Calculated properties

Ru(CH3C(CH)CHC(CH2)CH3)(EtCp) adsorbed on Ru(0001) by rev-vdW-DF2 (remark: some starts fell apart, so it may be short-lived) → shortest bond from adsorbate Ru to surface Ru 2.48 Å, shortest bond from adsorbate C to surface Ru 2.11 Å, shortest bond from adsorbate H to surface Ru 1.97 Å, longest C-C bond length within the adsorbate 1.52 Å, longest Ru-C bond length within the adsorbate 2.28 Å, C-H bond length within the adsorbate 1.14 Å
bare TiN(100) surface, surface Ti atom (bonded to 5 N, and to Cl of the adsorbate; level with the adsorbate-free surface's top heavy atom; one of 4 alike) beside intact adsorbed ZrCl4, surface concentration Γ = 0.86 nm⁻² by r2SCAN on r2SCAN+rVV10 geometries → Bader charge of Ti (ground state) 1.80 e, Bader charge of Ti (with the core hole, counting its charge) 1.43 e
nickel disilicide (space group Fm-3m, no. 225), substrate-free layer, 1.55 nm thick, parallel to the (111) plane, 15 atomic layers thick, Si surface and Ni subsurface layers 0.78 Å apart on each side before relaxation, [10-1] transport at 300 K, resolved by projection onto atom-centered spheres by r²SCAN → share of the ballistic conductance (layer 7 from the top, Si) 3.3 %, share of the ballistic conductance (layer 8 from the top, Ni) 13.6 %
dissociation of adsorbed CHNH<sub>2</sub> into adsorbed CNH<sub>2</sub> and H on the Ni/Si-terminated NiSi(111) surface by optB88-vdW//rev-vdW-DF2 (remark: the same calculation in rev-vdW-DF2 missed its lab check) → activation barrier from the adsorbed reactant 1.31 eV